Simulation summary

| formula | symmetry | system | theory | result |
|---|---|---|---|---|
| Nb4W2RhCu | R-3m | - | DFT (PBEsol) | average DOS within approximately ±0.2 eV of the Fermi level 0.889 states/eV per atom; shear modulus (VRH average) 71.07 GPa; VRH-averaged elastic modulus E 193.1 GPa; second-order elastic constant C$_{11}$ 333.1 GPa; second-order elastic constant C$_{12}$ 181.0 GPa; second-order elastic constant C$_{13}$ 164.3 GPa |
| CIn$_2$Zr$_2$ | R$\bar{3}$m | - | DFT (PBEsol) | average DOS within approximately ±0.2 eV of the Fermi level 0.463 states/eV per atom |
| PtSn$_2$Te$_6$ | P$\bar{3}$m1 | -2.4% biaxial strain in the (10-10) plane | SOGGA | average DOS within approximately ±0.2 eV of the Fermi level 0.439 states/eV per atom |
| Hf$_3$SeTe$_5$ | P3m1 | - | mBEEF | average DOS within approximately ±0.2 eV of the Fermi level 0.218 states/eV per atom |
| Co$_5$Cu$_2$Ni$_3$ | Amm2 | - | r2SCAN meta-GGA | average DOS within approximately ±0.2 eV of the Fermi level 0.913 states/eV per atom; spin polarization P close to the Fermi level -69.83 %; largest atomic spin magnetic moment 1.891 μ_B |
| AuBiC$_2$Ta$_4$ | P$\bar{6}$m2 | - | r2SCAN meta-GGA | average DOS within approximately ±0.2 eV of the Fermi level 0.306 states/eV per atom |
| Al$_4$CuNb$_5$ | P4/mmm | +1.6% biaxial strain in the (110) plane, other dimensions held | DFT (PBEsol) | average DOS within approximately ±0.2 eV of the Fermi level 0.608 states/eV per atom; E(ε) − E(0) 7.447 meV atom⁻¹; half-trace of the in-plane stress tensor (compression negative) 4.744 GPa |
| PdSi$_2$Ti | P4/mmm | +1% biaxial strain in the (001) plane | WC | average DOS within approximately ±0.2 eV of the Fermi level 0.478 states/eV per atom; mean Fermi speed 4.337 10⁵ m/s |
| AsB$_2$Ga$_2$N$_3$ | P3m1 | at 2 GPa | HSE06 hybrid DFT | average DOS within approximately ±0.2 eV of the Fermi level 0.184 states/eV per atom |
| InLaZn | P6$_3$mc | - | DFT-LDA | average DOS within approximately ±0.2 eV of the Fermi level 0.176 states/eV per atom |
| Pd$_2$Ti | I4/mmm | -3% uniaxial strain along [100] | DFT-LDA | average DOS within approximately ±0.2 eV of the Fermi level 0.611 states/eV per atom; mean Fermi speed 3.520 10⁵ m/s |
| CoPd$_4$Zn | P4/mmm | - | DFT-LDA | average DOS within approximately ±0.2 eV of the Fermi level 0.754 states/eV per atom; spin polarization P close to the Fermi level -51.51 %; largest atomic spin magnetic moment 1.996 μ_B; MAE (positive for easy axis) -0.062 meV atom⁻¹; MAE per unit volume (positive for easy-axis anisotropy) -0.756 MJ/m³; μ$_{orb}$ of the most magnetic element 0.077 μ_B |
| SrZn4Sb4 | I4/m | - | HSE06 hybrid DFT | average DOS within approximately ±0.2 eV of the Fermi level 0.380 states/eV per atom |
| IrNdSb | I4$_1$md | at 3 GPa | HSE06 hybrid DFT | average DOS within approximately ±0.2 eV of the Fermi level 0.235 states/eV per atom; spin polarization P close to the Fermi level -0.21 %; largest atomic spin magnetic moment 2.873 μ_B |
| Ir$_4$Ti$_5$W | P4/mmm | - | DFT (PBEsol) | average DOS within approximately ±0.2 eV of the Fermi level 0.956 states/eV per atom |
| Y2CoIr2Rh | C2/m | - | OFR2 | average DOS within approximately ±0.2 eV of the Fermi level 0.848 states/eV per atom |